Simulation summary

Q: What does transition-state theory on ωB97M-V//r2SCAN+rVV10 give for the reaction acetone → acetone* (bound by its C and its O) on amorphous HfO2 surface with an OH density of 6.7 nm⁻² (surface cell area 1.19 nm², p = 10 Pa) (remark: r2SCAN+rVV10 missed its lab check on sticking probabilities; one patch of a glass that a learned potential made; the product can fall back, so it assumes a further step that takes 1 s; with estimated vibrations)?
A: The log10(net TOF / s⁻¹) at 150 °C, without competing reactions is -8.5, the log10(net TOF / s⁻¹) at 250 °C, without competing reactions is -9.7, the log10(net TOF / s⁻¹) at 350 °C, without competing reactions is -10.6 and the log10(net TOF / s⁻¹) at 450 °C, without competing reactions is -11.3.

Task: estimate the transition-state theory on rev-vdW-DF2//r2SCAN+rVV10 result for the reaction SiH3(NSi2H6) → SiH2(NSi2H6)* + H* at a full inhibitor layer of aniline (bound by aniline → C6H6N* + ½ H2; 2.7 per nm²) on bare tungsten(110) (surface cell area 1.48 nm², p = 10 Pa) (remark: not checked against measurements; from a constrained structure, not a true saddle; the inhibitors move aside, over an unknown barrier; the rate leaves out the wait in a deeper state, so may be far too fast; the top may be a constrained point on the way into the layer; with estimated vibrations).
Answer: log10(net TOF / s⁻¹) at 150 °C, without competing reactions 1.9, log10(net TOF / s⁻¹) at 250 °C, without competing reactions 1.6 and log10(net TOF / s⁻¹) at 350 °C, without competing reactions 1.3